Calculated properties

Compound  System  Method  Remark  log10 of the zero-point-energy-corrected forward reaction frequency in Hz (s⁻¹) at 125 °C  log10 of the zero-point-energy-corrected forward reaction frequency in Hz (s⁻¹) at 400 °C  log10(k_rev/s⁻¹) with zero-point energy correction at 125 °C  log10(k_rev/s⁻¹) with zero-point energy correction at 400 °C
vacant O site near the interface of the HfO2/SiO2 stack on the (110) face of Si  1.2 Å into the amorphous SiO2 from interface 1, the upper (110) face of Si against SiO2, total charge 0, reaction: Si-Si + H2 → Si-H + H-Si  HISS + transition-state theory with a kT/h prefactor  one path at one site in one model; not checked against measurements  -4.9  2.6  -23.2  -8.2